First-principles data

crystal, symmetry, case, theory, result
Hf2V2O9, Cmce, -, r2SCAN+U, bulk modulus 126 GPa
Zr3AsSe2, P-6m2, -, r2SCAN, volume 20.3 Å³ per atom
tetragonal Sn₂SbO₆, No. 136, (210) slab, r2SCAN, surface energy 0.82 J/m²
rhombohedral SnGeO₃, No. 148, -, r2SCAN+rVV10, density 5.44 g/cm³; energy above competing phases 22 meV/atom; cohesive energy 4.94 eV/atom
monoclinic NaTaNb₂O₅F₆, No. 15, -, r2SCANh, formation energy -3.21 eV per atom
tetragonal Pd₂S, No. 134, (101) slab, r2SCAN, work function 5.38 eV
trigonal ZrNb₅, No. 164, (11-20) slab, r2SCAN+rVV10, work function 4.54 eV
Nb8V2Re4O7, P4/mmm, -, r2SCAN, net magnetic moment 0.00 μB per atom